First-principles data

With PBEsol ΔSCF on r²SCAN geometries, we obtain for an Al–Nb defect pair (Al_Hf–Nb_Hf) in monoclinic HfO₂ (charge 0, atom: O with 1 Al at 2.02 Å, 1 Nb at 2.05 Å and 1 Hf at 2.13 Å, 2.0 Å from the defect) (remark: such values missed their lab check) a ΔEB(O 1s) relative to the same site in the perfect lattice of -0.04 eV and an O 1s core-level shift with respect to the site-averaged pristine bulk value of -0.28 eV.

With HSE06 hybrid DFT, we obtain for an Y–vacancy defect pair (Y_Zr–V_O) in HfZrO₄ (hafnium zirconium oxide) (space group #7) (polar orthorhombic phase, Hf and Zr in alternate (001) planes, charge 0, spin 1/2, on the O site with 1 Hf and 2 Zr at a mean 2.11 Å, about C1 symmetry, nucleus: Y with 7 O at 2.20 to 3.00 Å, part of the defect, 3.82 Å from the atom with the most spin) a Voronoi atomic spin population ρ of 0.200 electrons, a s contribution to the site's PAW-sphere spin magnetisation of 0.014 electrons, a net p-electron spin within the atom's projector augmented-wave sphere of 0.043 electrons, a d contribution to the site's PAW-sphere spin magnetisation of 0.057 electrons and a f-orbital spin population in the atom's PAW sphere of 0.003 electrons.

Calculations on the reaction H2O2* → 2 OH* on Mo(110) precovered with 10.7 O per nm² (1.12 nm² cell) with harmonic transition-state theory on optB88-vdW//rev-vdW-DF2 (remark: the same calculation in rev-vdW-DF2 missed its lab check on clean surfaces' barriers; the layer has a lower arrangement that the search missed; no saddle, as the path falls straight to the products) yield a 300 °C reverse rate constant per site at unit coverages, log10(k/s⁻¹) of -30.3.

With DFT-LDA, we obtain for rock-salt MgO with 2 Ge for Mg and 2 Mg vacancies in 16 formula units (lowest arrangement found, stress-free, space group P4/mmm, pseudocubic axes a ≤ b ≤ c, single domain at 0 K and fixed strain) (remark: the same calculation in r2SCAN+rVV10 missed its lab check; a very soft mode makes the permittivity uncertain along one axis; functionals disagree over twofold along one direction; functionals disagree on whether it's polar; r2SCAN+rVV10 misses the rise in permittivity seen in real (Be,Mg)O films) an average static dielectric constant of 49.9, a static relative permittivity along the a axis of 131, a static relative permittivity along the b axis of 9.13 and a static dielectric constant along c of 9.13.

With r²SCAN on r²SCAN+rVV10 geometries, we obtain for an O atom (in C2F3O2; bonded to C, and to Ga of the surface; one of 2 alike) of the adsorbed product of the step OH* + CF3COOH → O2CCF3* + H2O on hydroxylated β-Ga2O3(010), with 5.8 terminal OH and 5.8 bridging OH per nm² (coverage 0.73 per nm²) (remark: the product may have lower forms) a Bader charge on O in the ground state of -1.18 e, a Bader charge on O in the core-hole state, including the charge of the hole of -0.69 e, an adsorbate Bader electron gain in the core-hole state (overstates charge transfer) of 0.17 and an initial-state O 1s CLS range over like atoms (max − min) of 0.13 eV.

Calculations on the reaction AlH(Me-amd)* → AlH* + Me-amd* on Al/Cu-terminated η2-CuAl(001) (axes b < c < a) (Me-amd: N,N'-dimethylacetamidinate) with harmonic transition-state theory on optB88-vdW//rev-vdW-DF2 (remark: the same calculation in rev-vdW-DF2 missed its lab check on barriers) yield a decadic logarithm of the forward rate coefficient in s⁻¹ at 200 °C of 4.5, a decadic logarithm of the forward rate coefficient in s⁻¹ at 300 °C of 6.2, a decadic logarithm of the forward rate coefficient in s⁻¹ at 400 °C of 7.3 and a 300 °C reverse rate constant per site at unit coverages, log10(k/s⁻¹) of 6.5.

Calculations on an O atom (neighbours Zn at 1.96 Å (which has 4 O), Zn at 1.97 Å (4 O), Zn at 2.08 Å (4 O), Zn at 2.18 Å (3 O); 2.72 Å from the defect) at an O vacancy (charge 0; the missing O was bonded to 4 Zn; nearest metals Zn at 1.4 Å, Zn at 1.7 Å, Zn at 2.1 Å, Zn at 2.5 Å and Zn at 3.6 Å) in amorphous In-Zn oxide (In:Zn = 1:5) with r²SCAN with half a core hole (remark: such values missed their lab check; a learned potential made the glass) yield an E_onset(with defect) − E_onset(without defect) for the same atom's O K-edge absorption of 0.01 eV and an O K-edge XAS spectral centroid relative to that of the same atom in the absence of the defect of -0.33 eV.

With BEEF-vdW on rescaled rev-vdW-DF2 geometries, we obtain for outward diffusive transport of hydrogen at the stepped (101̄5)-oriented Ru surface (adsorbed hydrogen at 9.9 atoms per nm² (10 per cell), only the most loosely bound atom below the surface, moving from its most favorable site between 2.15 and 4.3 Å deep to the most favorable one at most 2.15 Å deep) (remark: not checked against measurements) an overall electronic energy barrier (w/o ZPVE) of 0.67 eV.